Calculated properties

Gd2Co5IrPt4 (Immm) was studied in PBEsol, where its density equals 14.05 g/cm³, its mean distance to the nearest neighbour equals 2.543 Å, its lattice constant a equals 4.971 Å, its lattice constant b equals 8.507 Å, its lattice constant c equals 8.838 Å and its mean distance from Ir to its 8 nearest neighbours equals 2.607 Å.
Within r2SCAN, MgCd2SeTe2 (Imm2, orthorhombic) is found to have a density of 5.004 g/cm³, a mean distance to the nearest neighbour of 2.723 Å, a lattice constant a of 4.520 Å, a lattice constant b of 4.532 Å, a lattice constant c of 18.90 Å and a mean distance from the Mg site to its 4 nearest neighbours of 2.695 Å.
K2Na2SiO4 (C2/m) was studied in HSE06, where its density equals 2.934 g/cm³, its mean distance to the nearest neighbour equals 2.052 Å, its lattice constant a equals 12.12 Å, its lattice constant b equals 3.140 Å, its lattice constant c equals 8.290 Å and its β of the conventional cell equals 129.1 °.
Within r2SCAN, InSn2Au (I4/mmm, tetragonal) is found to have a density of 9.519 g/cm³, a mean distance to the nearest neighbour of 3.222 Å, a lattice constant a of 4.616 Å, a lattice constant c of 8.994 Å and a mean distance from the Sn site to its 12 nearest neighbours of 3.236 Å.